First-principles data

r2SCAN gives Al-site Mn at the commensurate NiAl(110)/3C-SiC(111) heterointerface, Si-terminated on the SiC side (one solute per 1.16 nm² of interface, lattice-matched at 10:14 surface cells with a 10.9° twist, mismatch strain of 1.4% and -0.6% taken up by SiC) (remark: not checked against measurements; an idealized interface, with no sites tried inside the SiC; may not be fully relaxed; includes a transfer of charge that parted faces wouldn't have) a free-surface segregation energy from a substitutional site in bulk NiAl (negative if bound) (solute on the SiC fracture surface) of 1.70 eV.